Simulation summary

| Crystal | Symmetry | Functional | Remark | Result |
|---|---|---|---|---|
| PtGaSe | P2$_1$/c | hybrid DFT (HSE06) | - | computed minimum vertical gap between the valence and conduction bands 0.91 eV |
| GaSn2Br5 | Cmcm | hybrid DFT (HSE06) | - | computed minimum vertical gap between the valence and conduction bands 2.28 eV |
| Sr$_3$GeI$_2$ | C2/m | hybrid DFT (HSE06) | - | computed minimum vertical gap between the valence and conduction bands 1.10 eV |
| Lu$_5$Y$_6$AgO$_{18}$ | Cm | hybrid DFT (HSE06) | - | computed minimum vertical gap between the valence and conduction bands 2.06 eV; computed fundamental gap including spin–orbit effects 2.00 eV |
| YSc$_3$Zr$_{10}$O$_{26}$ | P$\bar{1}$ | hybrid DFT (HSE06) | - | computed minimum vertical gap between the valence and conduction bands 5.38 eV |
| Mg$_2$Sc$_7$InTiTe$_{14}$Se$_2$ | R3m | hybrid DFT (HSE06) | - | computed minimum vertical gap between the valence and conduction bands 0.50 eV |
| ScSbO$_4$ | P$\bar{4}$2$_1$m | hybrid DFT (HSE06) | - | computed minimum vertical gap between the valence and conduction bands 3.93 eV; computed fundamental gap including spin–orbit effects 3.93 eV |
| CaNb$_3$O$_6$ | Immm | hybrid DFT (HSE06) | - | computed minimum vertical gap between the valence and conduction bands 0.49 eV |
| MgBe2(PO4)2 | P21/c | hybrid DFT (HSE06) | - | computed minimum vertical gap between the valence and conduction bands 7.61 eV |
| NbVO4 | Pbcn | hybrid DFT (HSE06) | - | computed minimum vertical gap between the valence and conduction bands 1.93 eV; density ρ 5.38 g/cm3; energy relative to competing phases 54 meV atom⁻¹ |
| Ba$_2$Mg$_4$Ge$_3$ | P$\bar{6}$2m | hybrid DFT (HSE06) | - | computed minimum vertical gap between the valence and conduction bands 0.28 eV; computed fundamental gap including spin–orbit effects 0.00 eV |
| Si17O6N14 | P21 | hybrid DFT (HSE06) | - | computed minimum vertical gap between the valence and conduction bands 2.83 eV |
| ScMoO$_3$ | Pnma | hybrid DFT (HSE06) | - | computed minimum vertical gap between the valence and conduction bands 2.63 eV; computed fundamental gap including spin–orbit effects 2.49 eV |
| SrCaPb$_2$O$_6$ | Pmn2$_1$ | hybrid DFT (HSE06) | - | computed minimum vertical gap between the valence and conduction bands 1.55 eV |
| Zn$_2$PI | Pna2$_1$ | hybrid DFT (HSE06) | - | computed minimum vertical gap between the valence and conduction bands 2.95 eV; computed fundamental gap including spin–orbit effects 2.84 eV |
| LuV$_2$O$_6$ | P$\bar{1}$ | hybrid DFT (HSE06) | - | computed minimum vertical gap between the valence and conduction bands 2.37 eV; density ρ 5.86 g/cm3 |
| LaBN$_2$ | P$\bar{1}$ | hybrid DFT (HSE06) | - | computed minimum vertical gap between the valence and conduction bands 3.41 eV; computed fundamental gap including spin–orbit effects 3.24 eV |
| Ag2HgSnTe4 | I-42m | hybrid DFT (HSE06) | - | computed minimum vertical gap between the valence and conduction bands 0.27 eV; computed fundamental gap including spin–orbit effects 0.00 eV |
| HgCd$_3$Ge$_2$S$_8$ | P$\bar{4}$ | HSE06+D3 | - | computed minimum vertical gap between the valence and conduction bands 2.96 eV; density ρ 4.63 g/cm3 |
| K$_2$LiLuH$_6$ | Fm$\bar{3}$m | hybrid DFT (HSE06) | - | computed minimum vertical gap between the valence and conduction bands 4.44 eV; computed fundamental gap including spin–orbit effects 3.76 eV |
| Ba$_2$ZnSF$_4$ | Amm2 | hybrid DFT (HSE06) | - | computed minimum vertical gap between the valence and conduction bands 4.44 eV; computed fundamental gap including spin–orbit effects 4.44 eV |
| RbK2TmV2O8 | P-3m1 | HSEsol | 4f levels left out | computed minimum vertical gap between the valence and conduction bands 5.21 eV; computed fundamental gap including spin–orbit effects 5.07 eV |
| YBi$_3$S$_6$ | R$\bar{3}$m | hybrid DFT (HSE06) | - | computed minimum vertical gap between the valence and conduction bands 1.98 eV |
| SrB$_2$O$_4$ | Pbcn | DFT (PBEsol) | - | computed minimum vertical gap between the valence and conduction bands 5.10 eV |